DFT results

compound & symmetry & case & theory & remark & result \\
\hline
Ni$_{2}$Au$_{3}$CuSn$_{6}$ & P$\bar{3}$1c & - & vdW-DF-cx & doubtful: it includes the strain energy of another functional's geometry & E$_{form}$ -0.12 eV per atom \\
NbCo$_{5}$ & Cmmm & non-spin-polarized & PBEsol+SOC & - & electronic density of states near the Fermi level (within about 0.4 eV) 1.610 states/eV per atom; ΔE vs. the FM-initialized calculation 38.90 meV per Co atom \\
V$_{6}$Ga$_{2}$C & I4/mmm & - & BEEF-vdW & doubtful: the cell's symmetry or starting geometry may have kept it from a lower structure & electronic density of states near the Fermi level (within about 0.2 eV) 0.858 states/eV per atom \\
Cs3FeO4 & I4/mmm & - & r²SCAN & - & crystal density 4.709 g/cm³; mean distance to the closest neighbouring atom 2.285 Å; length of lattice vector a 6.756 Å; unit cell dimension c 8.013 Å; mean distance between the iron site and the 4 closest atoms 1.787 Å \\
Li$_{2}$SnGeSe$_{4}$ & Cm & at the lattice parameters of Li$_{2}$SnGeS$_{4}$ & r²SCAN & - & harmonic mean of the directional hole effective masses 0.444 m_e \\
Pt$_{3}$O$_{8}$ & R$\bar{3}$ & biaxially strained by +2% in the (0001) plane, cell otherwise fixed & r²SCAN & - & electronic density of states near the Fermi level (within about 0.4 eV) 0.636 states/eV per atom; strain-induced change in total energy 7.375 meV atom⁻¹; avg. in-plane stress (+ = tension) 5.674 GPa \\
Sc$_{2}$ZrPd & P4/mmm & - & LAK & - & electronic density of states near the Fermi level (within about 0.2 eV) 1.044 states/eV per atom; avg. Fermi velocity v$_{F}$ 3.076 10⁵ m/s \\
Pt$_{2}$Se$_{3}$ & R$\bar{3}$m & under biaxial strain of -2% in the (0001) plane & r2SCAN+D3(BJ) & - & electronic density of states near the Fermi level (within about 0.2 eV) 0.231 states/eV per atom; strain-induced change in total energy 9.810 meV atom⁻¹; avg. in-plane stress (+ = tension) -3.863 GPa \\
NaClF$_{6}$ & R$\bar{3}$ & - & MVS & - & harmonic mean of the directional hole effective masses 1.720 m_e; median photon energy hν for optical transitions 7.644 eV \\
CdGa$_{2}$ & I4/mmm & - & PBEsol & - & E$_{form}$ 0.05 eV per atom \\
mercury(I) iodide (HgI) & I4/mmm & - & evGW@r2SCAN & - & calculated direct band gap 3.490 eV \\
Ti$_{2}$AlSi$_{2}$ & Immm & - & PBEsol & - & volume per atom 14.8 Å^3/atom \\
Ba2Mg2AsSbF2 & P4mm & - & r²SCAN & doubtful & harmonic mean of the directional hole effective masses 0.521 m_e \\
Mn2B2Ge & Cmmm & - & PBEsol & - & volume per atom 9.0 Å^3/atom \\
V5ReFe4 & P4/mmm & - & SevenNet-l3i5 (machine-learned potential) & - & volume per atom 12.4 Å^3/atom \\
paraelectric lithium tantalate & - & [0001], [1$\bar{1}$00] shear strain component = +4.5% & r²SCAN & - & strain-induced change in total energy 8.195 meV atom⁻¹; shear stress component 5.473 GPa \\